Simulation summary

## OH-terminated α-cristobalite SiO2(101) with 4.9 single Si-OH groups per nm², band of the Si-O stretch of OH bonded to Ru and Si (one mode per cell) at the reacting site after the step O-H* + Ru(EtCp)(dmpd) → O-Ru(EtCp)* + Hdmpd (dmpd = 2,4-dimethylpentadienyl), 1.6 nm² per periodic cell
DFT (PBEsol) results
remark: not checked against measurements; the product may have lower forms; rough, from few k-points
infrared intensity (per cell, summed over both in-plane directions): 98 km/mol